Within PET-OMat-S (machine-learned potential), RhPtAgAl (space group F4̄3m, No. 216) (remark: doubtful: the cell is unstable against strain in DFT) is found to have an elastic constant C11 of 134.1 GPa, an elastic constant C12 of 180.4 GPa and an elastic constant C44 of 29.83 GPa.
Zr2InGe (space group P4/mmm) was studied in PET-OMat-S (machine-learned potential), where its elastic constant C11 equals 163.9 GPa, its elastic constant C12 equals 63.18 GPa, its elastic constant C13 equals 75.94 GPa, its elastic constant C33 equals 151.6 GPa and its elastic constant C44 equals 49.06 GPa.
Within r2SCAN meta-GGA, SrSc₂S₄ (space group I422, No. 97) (remark: doubtful: the cell is unstable against strain in DFT) is found to have an elastic constant C11 of 53.22 GPa, an elastic constant C12 of 12.24 GPa, an elastic constant C13 of 13.82 GPa, an elastic constant C33 of 126.3 GPa and an elastic constant C44 of -2.19 GPa.
Sr₂Lu₂O₅ (space group P4/mmm, No. 123) was studied in HISS+SOC (remark: doubtful: the cell is unstable against strain in DFT), where its elastic constant C11 equals 159.7 GPa, its elastic constant C12 equals 174.5 GPa, its elastic constant C13 equals 62.58 GPa, its elastic constant C33 equals 146.6 GPa and its elastic constant C44 equals 34.35 GPa.
Sc2GeS4 (space group Fd-3m) was studied in SevenNet-0 (machine-learned potential), where its elastic constant C11 equals 44.59 GPa, its elastic constant C12 equals 53.09 GPa and its elastic constant C44 equals -6.26 GPa.
Within DFT (PBEsol), B2 RhTi (space group Pm3̄m, No. 221) (remark: doubtful: the cell is unstable against strain in DFT) is found to have an elastic constant C11 of 163.0 GPa, an elastic constant C12 of 229.3 GPa and an elastic constant C44 of 67.35 GPa.
Within PET-MAD-S 1.6 (machine-learned potential), La2W (space group I4/mmm) is found to have an elastic constant C11 of 76.37 GPa, an elastic constant C12 of 25.87 GPa, an elastic constant C13 of 18.54 GPa, an elastic constant C33 of 99.23 GPa and an elastic constant C44 of -2.88 GPa.
Cd₅PbS₃Se₃ (space group P3m1, No. 156) was studied in SevenNet-l3i5 (machine-learned potential), where its elastic constant C11 equals 60.87 GPa, its elastic constant C12 equals 36.97 GPa, its elastic constant C13 equals 34.13 GPa, its elastic constant C33 equals 69.80 GPa and its elastic constant C44 equals -3.37 GPa.
Within N12, NaIn₃P₂Te₂ (space group P4̄m2, No. 115) (on the lattice of AgIn3P2Te2) is found to have an elastic constant C11 of 87.86 GPa, an elastic constant C12 of 26.91 GPa, an elastic constant C13 of 45.43 GPa, an elastic constant C33 of 67.39 GPa and an elastic constant C44 of -9.99 GPa.
Within r2SCAN meta-GGA, PuSn (space group Fm3̄m, No. 225) (remark: not the ground state; doubtful) is found to have an elastic constant C11 of 121.5 GPa, an elastic constant C12 of 6.07 GPa and an elastic constant C44 of -6.87 GPa.
Within PET-OMat-S (machine-learned potential), Sr₂LiPd₄Sb₃ (space group P4̄m2, No. 115) is found to have an elastic constant C11 of 101.3 GPa, an elastic constant C12 of 34.43 GPa, an elastic constant C13 of 63.01 GPa, an elastic constant C33 of 93.00 GPa and an elastic constant C44 of -3.66 GPa.
Within PET-OMat-S (machine-learned potential), NiAgAu2In2 (space group P3m1) is found to have an elastic constant C11 of 101.8 GPa, an elastic constant C12 of 111.3 GPa, an elastic constant C13 of 59.51 GPa, an elastic constant C33 of 84.73 GPa and an elastic constant C44 of 5.29 GPa.
SrPtSb₂O₆ (space group R3, No. 146) was studied in PET-OMat-S (machine-learned potential) (remark: doubtful: it relaxed to a cell whose proportions differ from the given one's by over 8%), where its elastic constant C11 equals 103.9 GPa, its elastic constant C12 equals 54.26 GPa, its elastic constant C13 equals 39.13 GPa, its elastic constant C33 equals 71.39 GPa and its elastic constant C44 equals -5.47 GPa.
Sn7Ge4C (space group P3m1) was studied in PET-OMat-S (machine-learned potential), where its elastic constant C11 equals 26.81 GPa, its elastic constant C12 equals 69.71 GPa, its elastic constant C13 equals 26.27 GPa, its elastic constant C33 equals 89.42 GPa and its elastic constant C44 equals 15.71 GPa.
Within r²SCAN+D3(BJ), FeF4 (space group I-42m) (remark: doubtful: the cell is unstable against strain in DFT) is found to have an elastic constant C11 of 46.48 GPa, an elastic constant C12 of -2.06 GPa, an elastic constant C13 of 4.22 GPa, an elastic constant C33 of 40.57 GPa and an elastic constant C44 of 6.72 GPa.
Within PET-OMat-S (machine-learned potential), VNi₂ (space group I4/mmm, No. 139) is found to have an elastic constant C11 of 224.3 GPa, an elastic constant C12 of 225.0 GPa, an elastic constant C13 of 130.4 GPa, an elastic constant C33 of 339.3 GPa and an elastic constant C44 of 91.34 GPa.
SiCl4 (space group I-43m) was studied in vdW-DF2, where its elastic constant C11 equals 6.00 GPa, its elastic constant C12 equals 7.16 GPa and its elastic constant C44 equals 7.22 GPa.
AlGa2 (space group I4/mmm) was studied in PET-OMat-S (machine-learned potential) (remark: doubtful: the cell is unstable against strain in DFT), where its elastic constant C11 equals 64.60 GPa, its elastic constant C12 equals 45.74 GPa, its elastic constant C13 equals 42.84 GPa, its elastic constant C33 equals 46.30 GPa and its elastic constant C44 equals -26.55 GPa.
Lu2PBi (space group P4/nmm) was studied in MACE-MPA-0 (machine-learned potential) (remark: doubtful: the cell is unstable against strain in DFT), where its elastic constant C11 equals -77.15 GPa, its elastic constant C12 equals 178.8 GPa, its elastic constant C13 equals 22.52 GPa, its elastic constant C33 equals 107.0 GPa and its elastic constant C44 equals 12.56 GPa.
Pb2NiF6 (space group P-3m1) was studied in PET-OMat-S (machine-learned potential), where its elastic constant C11 equals 70.27 GPa, its elastic constant C12 equals 91.61 GPa, its elastic constant C13 equals 67.31 GPa, its elastic constant C33 equals 124.5 GPa and its elastic constant C44 equals 18.76 GPa.
FeGa₁₂ (space group Im3̄, No. 204) was studied in SevenNet-l3i5 (machine-learned potential), where its elastic constant C11 equals 45.04 GPa, its elastic constant C12 equals 59.42 GPa and its elastic constant C44 equals -0.71 GPa.
Within PET-OMat-S (machine-learned potential), Ni2InBi (space group P4mm) is found to have an elastic constant C11 of 99.43 GPa, an elastic constant C12 of 86.10 GPa, an elastic constant C13 of 72.17 GPa, an elastic constant C33 of 124.1 GPa and an elastic constant C44 of -58.32 GPa.
Within PET-OMat-S+D3(BJ) (machine-learned potential), Ca₂PI (space group P3m1, No. 156) is found to have an elastic constant C11 of 59.66 GPa, an elastic constant C12 of 19.95 GPa, an elastic constant C13 of 21.44 GPa, an elastic constant C33 of 71.65 GPa and an elastic constant C44 of -7.02 GPa.
Within PET-OMat-S (machine-learned potential), PtCo3Ge2 (space group P-6m2) is found to have an elastic constant C11 of 202.4 GPa, an elastic constant C12 of 244.3 GPa, an elastic constant C13 of 97.49 GPa, an elastic constant C33 of 247.8 GPa and an elastic constant C44 of 26.91 GPa.
Within MACE-MPA-0 (machine-learned potential), Lu₂PN₂ (space group I4/mmm, No. 139) (remark: doubtful: the cell is unstable against strain in DFT) is found to have an elastic constant C11 of 129.2 GPa, an elastic constant C12 of 54.97 GPa, an elastic constant C13 of 9.20 GPa, an elastic constant C33 of 187.1 GPa and an elastic constant C44 of 2.30 GPa.
CoAgSb₆ (space group R3̄, No. 148) was studied in HSE06 hybrid DFT (remark: doubtful: the cell is unstable against strain in DFT), where its elastic constant C11 equals 35.31 GPa, its elastic constant C12 equals 126.4 GPa, its elastic constant C13 equals 47.29 GPa, its elastic constant C33 equals 89.82 GPa and its elastic constant C44 equals 18.41 GPa.
V2O (space group P-3m1) was studied in DFT (PBEsol) (remark: doubtful: the cell is unstable against strain in DFT), where its elastic constant C11 equals 328.5 GPa, its elastic constant C12 equals 218.3 GPa, its elastic constant C13 equals 176.4 GPa, its elastic constant C33 equals 464.4 GPa and its elastic constant C44 equals -279.1 GPa.
YAuTe₂ (space group R3̄m, No. 166) was studied in PET-MAD-S 1.6 (machine-learned potential), where its elastic constant C11 equals 92.13 GPa, its elastic constant C12 equals 60.03 GPa, its elastic constant C13 equals 52.50 GPa, its elastic constant C33 equals 88.35 GPa and its elastic constant C44 equals -0.35 GPa.
Within PET-OMat-S (machine-learned potential), PbHgSi2P4 (space group I-4) (remark: doubtful: it relaxed to a cell whose proportions differ from the given one's by over 8%) is found to have an elastic constant C11 of 97.03 GPa, an elastic constant C12 of 48.23 GPa, an elastic constant C13 of 52.20 GPa, an elastic constant C33 of 50.74 GPa and an elastic constant C44 of 25.40 GPa.
In₂Se (space group Pn3̄m, No. 224) was studied in CHGNet 0.3.0 (machine-learned potential), where its elastic constant C11 equals 13.62 GPa, its elastic constant C12 equals 16.53 GPa and its elastic constant C44 equals -2.82 GPa.
ZrAuAg (space group I4mm, No. 107) was studied in DFT (PBEsol) (remark: doubtful: the cell is unstable against strain in DFT), where its elastic constant C11 equals 156.4 GPa, its elastic constant C12 equals 162.3 GPa, its elastic constant C13 equals 112.6 GPa, its elastic constant C33 equals 249.4 GPa and its elastic constant C44 equals 64.75 GPa.
Within BEEF-vdW, ScTaN₂O (space group P4mm, No. 99) is found to have an elastic constant C11 of 178.5 GPa, an elastic constant C12 of 72.70 GPa, an elastic constant C13 of 44.24 GPa, an elastic constant C33 of 73.69 GPa and an elastic constant C44 of -230.1 GPa.